Q: What does PBEsol give for Y4P3Bi in Pm-3m (at 1 GPa)?
A: The calculated band-gap energy is 0.0 eV.

Q: What does HSE06 give for CsMg2Cu2As3 in Pmmm?
A: The calculated band-gap energy is 0.0 eV.

Task: estimate the r2SCAN result for FePt3Pd12 in P4/mmm (at 10 GPa).
Answer: calculated band-gap energy 0.0 eV

Task: estimate the PBEsol result for V4WRu in P4/mmm.
Answer: calculated band-gap energy 0.0 eV

Task: estimate the PBEsol result for Sr2Zn4Ga3Sn in P-4m2 (+2.4% biaxial strain in the (110) plane).
Answer: calculated band-gap energy 0.0 eV

Q: What does HSEsol give for Co3Pt3Cu in Cm (+6.75% shear strain between [001] and [010])?
A: The calculated band-gap energy is 0.0 eV.

Q: What does r2SCAN give for MgNbFeAl in F-43m (on the lattice of MgNbRuAl)?
A: The calculated band-gap energy is 0.0 eV.

Task: estimate the HSE06+D3 result for CTe2 in Pbcn.
Answer: calculated band-gap energy 1.6 eV

Q: What does PBEsol give for TaMoNiAl in F-43m (+0.75% uniaxial strain along [001])?
A: The calculated band-gap energy is 0.0 eV.

Q: What does TASK give for TeAs2 in P-3m1 (at 1 GPa)?
A: The calculated band-gap energy is 0.0 eV.

Q: What does r2SCAN+SOC give for IrCo4 in I4/m?
A: The calculated band-gap energy is 0.0 eV.

Task: estimate the WC result for TiTaNiGa5 in P4/mmm (on the lattice of TiTaNiAl5).
Answer: calculated band-gap energy 0.0 eV

Q: What does PBEsol+DMFT give for ReNi5Al in P4/mmm?
A: The calculated band-gap energy is 0.0 eV.

Q: What does HSE06+D3(BJ) give for HfZr3Se6Te2 in P3m1 (at 3 GPa)?
A: The calculated band-gap energy is 0.0 eV.

Q: What does r2SCAN give for TlYbS2 in P6_3/mmc (on the lattice of CsYbS2) (remark: doubtful: two programs disagree under PBEsol; 4f levels left out)?
A: The calculated band-gap energy is 1.4 eV.

Task: estimate the TPSSh result for CsAg2TlSe2 in P-3m1.
Answer: calculated band-gap energy 0.8 eV

Task: estimate the RS-DDH result for C9H5N in P-1 (remark: doubtful: the k-mesh, or the interpolation on it, may be too coarse).
Answer: calculated band-gap energy 5.5 eV

Q: What does HISS give for Li4PtO4 in I4/m (remark: doubtful: it relaxed to a cell whose proportions differ from the given one's by over 8%)?
A: The calculated band-gap energy is 1.5 eV.

Task: estimate the PBEsol result for Ga5InP4Sb2 in Pmm2.
Answer: calculated band-gap energy 0.3 eV

Q: What does PBEsol give for Ti2Si5C7 in R3m?
A: The calculated band-gap energy is 1.1 eV.

Task: estimate the DD-r2SCANH result for Rb5RhTeO2 in P4/mmm.
Answer: calculated band-gap energy 3.4 eV

Q: What does r2SCAN give for Au3PSe4 in Pmn2_1?
A: The calculated band-gap energy is 0.5 eV.

Task: estimate the HSE06 result for Na2BaSrB2O6 in Cm.
Answer: calculated band-gap energy 5.4 eV

Task: estimate the PBEsol+DMFT result for Mo2TiCrN4 in Imma.
Answer: calculated band-gap energy 0.0 eV